hexagonal CaAuAs(112̄4) surface (space group P6₃/mmc, no. 194) by r²SCAN+rVV10 => E_surf 0.89 J m⁻²
tetragonal Li₂BaSiTe₄(3 1 0) surface (space group I4̄2m, no. 121) by r2SCAN => E_surf 0.38 J m⁻²
α-Si3N4 (space group P31c), (10-10) surface by r2SCAN (remark: may be polar) => E_surf 2.86 J m⁻² [experiment: Si3N4 (phase not stated): mean surface energy 1.8 J/m² (powder, clean, not oxidised)]
orthorhombic KBePO₄(0 1 1) surface (space group Pna2₁, no. 33) by r2SCAN => E_surf 0.69 J m⁻²
rhombohedral Li₂MnV₃O₈(011̄5) surface (space group R3, no. 146) by r2SCAN (remark: perhaps lowered by a distortion) => E_surf 0.91 J m⁻²
tetragonal PH₄Br(2 1 1) surface (space group P4/nmm, no. 129) by r²SCAN+rVV10 => E_surf 0.28 J m⁻²
tetragonal Ta₂Be(3 1 2) surface (space group I4/mcm, no. 140) by r2SCAN => E_surf 3.05 J m⁻²
Zr3TiFe8 (space group R3m), (10-14) surface by r2SCAN => E_surf 2.52 J m⁻²
orthorhombic Th₂NiZnGe₂(1 0 3) surface (space group Pmm2, no. 25) by r2SCAN => E_surf 1.39 J m⁻²
PbZrF6 (space group Cmme), (110) surface by r2SCAN => E_surf 0.39 J m⁻²
Hf2GaSi (space group P21/m), (011) surface by r2SCAN => E_surf 2.01 J m⁻²
CrGa4 (space group Pnnm), (100) surface by r2SCAN => E_surf 0.81 J m⁻²
monoclinic CaSc₄O₆(1 1 1̄) surface (space group C2/m, no. 12) by r2SCAN => E_surf 0.90 J m⁻²
orthorhombic TiIrO₄(0 1 0) surface (space group Cmmm, no. 65) by r2SCAN => E_surf 0.97 J m⁻²
Mg2RuO4 (space group P4122), (111) surface by r2SCAN => E_surf 1.78 J m⁻²
HfCu4Si2 (space group P42/mnm), (210) surface by r2SCAN => E_surf 1.85 J m⁻²
orthorhombic Ba₂SiS₄(0 0 1) surface (space group Pnma, no. 62) by r2SCAN => E_surf 0.27 J m⁻²
Hf5Co (space group Cmcm), (110) surface, no spin by r2SCAN => E_surf 1.97 J m⁻²
y-Y₂Si₂O₇(1 0 1) surface by r2SCAN => E_surf 1.10 J m⁻²
monoclinic Mn₃RhAs₄(0 0 1) surface (space group P2/m, no. 10) by r2SCAN => E_surf 0.89 J m⁻²
Co2CuGe2 (space group Pmma), (011) surface by r2SCAN => E_surf 1.53 J m⁻²
orthorhombic BaGe₂(2 1 0) surface by r2SCAN => E_surf 0.46 J m⁻²
trigonal TaMn₃(011̄1) surface (space group P3m1, no. 156) by r2SCAN => E_surf 2.43 J m⁻²
triclinic P₄S₁₀(1 0 1) surface (space group P1̄, no. 2) by r²SCAN+D4 => E_surf 0.10 J m⁻²
stibnite Sb₂S₃(1 0 0) surface by r²SCAN+rVV10 => E_surf 0.23 J m⁻²
CaSeO4 (space group I41/a), (001) surface by r²SCAN+rVV10 => E_surf 0.66 J m⁻²
orthorhombic Hf₃Fe₂Si₃(0 4 1) surface (space group Cmcm, no. 63), spin-restricted by PBEsol => E_surf 2.26 J m⁻²
monoclinic Ca₂NdRuO₆(1 1 1) surface (space group Pc, no. 7) by r2SCAN => E_surf 1.29 J m⁻²
hexagonal Sr(OH)Cl(202̄1) surface (space group P6₃mc, no. 186) by r2SCAN => E_surf 0.48 J m⁻²
cubic Ti₃InN(1 0 0) surface (space group Pm3̄m, no. 221) by r2SCAN => E_surf 1.77 J m⁻²
tetragonal Y₃Cu₂(2 1 1) surface (space group P4/mbm, no. 127) by r2SCAN => E_surf 1.11 J m⁻²
tetragonal Mn₃Fe₄(0 0 1) surface (space group I4/mmm, no. 139) by r2SCAN => E_surf 1.78 J m⁻²